DFT results

crystal  space group  case  functional  result
LaAu$_{2}$Zn$_{3}$  P6/mmm  (30$\bar{3}$1) facet  r²SCAN  E$_{surf}$ 1.09 J/m^2
Mg2GeO4  Fd-3m  -  Boltzmann equation in the hybrid HSE06  fractional contribution of the wave-like channel to κ$_{ph}$ at T = 300 K (BTE, HSE06 force constants) 2.25 %; ratio of largest to smallest principal lattice thermal conductivity at 300 K from the phonon Boltzmann equation at the HSE06 level 1.00; lattice thermal conductivity along the least conductive direction at 300 K (BTE, HSE06) 31.18 W m-1 K-1; phonon ⟨Γ/ω⟩ at 300 K (HSE06, BTE) 0.87 %; directionally averaged HSE06 κ$_{L}$ at 300 K 31.18 W m-1 K-1
MgCdSi$_{2}$As$_{4}$  I$\bar{4}$  -  HSE  computed E$_{g}$ 1.87 eV
CaPtTeO$_{6}$  P312  -  HSE  computed smallest direct band-gap energy E$_{g}$,dir 4.28 eV
Ta$_{2}$BC  Cmcm  -  r²SCAN  incompressibility 301 GPa
In$_{5}$S$_{5}$Cl  P2$_{1}$/m  -  TASK  computed E$_{g}$ 2.12 eV
CaHf$_{3}$N$_{4}$  R$\bar{3}$m  spin-orbit: if heavy  the Boltzmann equation for a metal (on r²SCAN's electron-phonon coupling, with PBEsol's spin-orbit correction)  ρ$_{ph}$(300 K) 33.17 uOhm cm; lowest principal value of ρ$_{e}$-ph at 300 K from r2SCAN with any correction for spin-orbit interaction 31.46 uOhm cm; ρ$_{max}$/ρ$_{min}$ over directions (r2SCAN, SOC-corrected where applicable) 1.18; r2SCAN electron mean free path at 300 K, including any spin-orbit correction 5.7 nm; τ$_{Drude}$ (300 K, r2SCAN, SOC-corrected where applicable) 6.0 fs; r2SCAN resistivity of a square wire of width 8 nm at 300 K, including any spin-orbit correction 46.9 uOhm cm
Sb$_{4}$SiS$_{7}$  P$\bar{3}$m1  -  r²SCAN with the gap of HSE06, with independent particles  k (film, λ = 193 nm) 2.00; film n at 193 nm 1.21
PdTe$_{5}$  P2/m  -  HSE06, intrinsic part, bands filled at 300 K  HSE06 SHC 50 ħ/e S/cm; σ$_{SH}$ (HSE06, spin ∥ spin current) 105 ħ/e S/cm
In$_{5}$As$_{3}$S$_{3}$  Pmm2  -  r²SCAN+rVV10  lattice contribution to the thermal conductivity along a at 300 K (Boltzmann transport, r2SCAN functional) 6.33 W m-1 K-1; lattice thermal cond. κ$_{latt}$ ∥ b (T = 300 K, r2SCAN, Boltzmann eq.) 2.32 W m-1 K-1; c-axis κ$_{lat}$ at 300 K from first-principles Boltzmann transport (r²SCAN) 3.33 W m-1 K-1; r2SCAN BTE mean free path Λ$_{50}$ at 50% thermal conductivity accumulation at 300 K 65.4 nm; κ$_{L}$ (avg., isotopically pure, 300 K, r2SCAN-BTE) 4.01 W m-1 K-1; 4-phonon to total scattering rate ratio for heat-carrying modes (phonon BTE, r2SCAN, 300 K) 33.0 %
Mn$_{4}$Co$_{5}$Ga  R$\bar{3}$m  -  r²SCAN  incompressibility 179 GPa
Sr$_{2}$Co(SeO$_{3}$)$_{3}$  P$\bar{1}$  -  r²SCAN+U  cell volume per atom 15.2 Å^3/atom